Simulation summary

Task: estimate the r2SCAN+rVV10 result for tetragonal Fr5HBr4 in I4/mmm.
Answer: electron effective mass 0.52 m_0

Task: estimate the r2SCAN result for monoclinic CaAgGe2O6 in C2/c.
Answer: electron effective mass 21.00 m_0

Task: estimate the r2SCAN+U result for cubic Ba2FeUO6 in Fm-3m.
Answer: electron effective mass 4.50 m_0

Q: What does r2SCAN+U give for Mg2FeTa2O8 in C2/c?
A: The electron effective mass is 2.80 m_0.

Q: What does r2SCAN give for monoclinic KMnCrSe3 in P21/m?
A: The electron effective mass is 6.90 m_0.

Q: What does r2SCAN give for rhombohedral Ba3Mo2O9 in R-3c?
A: The electron effective mass is 4.70 m_0.

Task: estimate the r2SCAN result for monoclinic CsRb(ClO3)2 in C2/c.
Answer: electron effective mass 6.40 m_0

Task: estimate the r2SCAN+U+rVV10 result for K2VBr4 in Cmmm.
Answer: electron effective mass 2.00 m_0

Task: estimate the r2SCAN+U result for orthorhombic Co2PaOsO8 in Cmmm.
Answer: electron effective mass 1.80 m_0

Q: What does r2SCAN+U give for triclinic MnCrO3 in P-1?
A: The electron effective mass is 4.30 m_0.

Task: estimate the r2SCAN+rVV10 result for tetragonal Cs4SnS4 in P42/nmc.
Answer: electron effective mass 0.55 m_0

Task: estimate the r2SCAN result for LiAc2TaS6 in R-3.
Answer: electron effective mass 0.87 m_0